First-principles data

SbSe2 (space group C2/m) by rVV10 → atomic volume 28.6 Å3/atom
HfNiAl (space group P-62m), (10-10) surface, 17.7 Å film by PBEsol → average DOS within approximately ±0.2 eV of the Fermi level 0.535 states/eV per atom